DFT results

Pb₄Fe (P4/mcc) by r²SCAN (remark: doubtful) -> bulk modulus 28 GPa
Sc3In2N5 (Immm) by PET-MAD-S 1.6 (machine-learned potential) -> bulk modulus 193 GPa
CrCuRbTe₂ (I4̄m2) by MACE-MPA-0 (machine-learned potential) -> bulk modulus 22 GPa
Hg₃Ni₂Zr (P6/mmm) by PET-OMat-S (machine-learned potential) -> bulk modulus 111 GPa
Al₄CuYGe₂ (R3̄m) by MACE-MPA-0 (machine-learned potential) -> bulk modulus 81 GPa
Zn₄CuPt (C2/m) by PBEsol -> bulk modulus 142 GPa
In₃PAsSb (P3m1) by PBEsol -> bulk modulus 53 GPa
WCu7 (Fm-3m) by MACE-MPA-0 (machine-learned potential) -> bulk modulus 151 GPa
Ni₆Pd₂Pt (C2/m) by EAM (force field) -> bulk modulus 176 GPa
ZrNbSTe₃ (P3m1) by r2SCAN+rVV10 -> bulk modulus 32 GPa
L12 Pt₃Ni by PBEsol -> bulk modulus 271 GPa
H₄GeNCl₃ (R3), at the lattice parameters of H₄SnNCl₃ by rev-vdW-DF2 -> bulk modulus 6 GPa
ordered Hg₀.₅Mg₀.₅Te (P6₃mc) by PBEsol -> bulk modulus 39 GPa
AlRuCrHf (F4̄3m) by PBEsol -> bulk modulus 179 GPa
AgSbTe (Pnma) by PBEsol -> bulk modulus 42 GPa
Sn₃Se₂Te (P3̄m1) by r2SCAN+rVV10 -> bulk modulus 52 GPa
AlIn₅P₃Sb₃ (P3m1) by PBEsol -> bulk modulus 54 GPa
AlAgSr₂ (P2₁/m) by PET-OMat-S (machine-learned potential) (remark: doubtful: it relaxed to a cell whose proportions differ from the given one's by over 8%) -> bulk modulus 27 GPa
PdZr₆Se₂ (P6̄2m) by PET-OMat-S (machine-learned potential) -> bulk modulus 112 GPa
La3Ag3Bi4 (I-43d) by MACE-MPA-0 (machine-learned potential) -> bulk modulus 54 GPa
CuLi₇ (Pmmm) by PET-OMat-S (machine-learned potential) (remark: doubtful: it relaxed to a cell whose proportions differ from the given one's by over 8%) -> bulk modulus 17 GPa
PbAu₄Ca₅ (P4/mmm) by SevenNet-0 (machine-learned potential) -> bulk modulus 42 GPa
AlRu₃Ti₄ (Pmmm) by MACE-MPA-0 (machine-learned potential) -> bulk modulus 197 GPa
Cd3HgZn4S8 (R3m) by PET-OMat-S (machine-learned potential) -> bulk modulus 58 GPa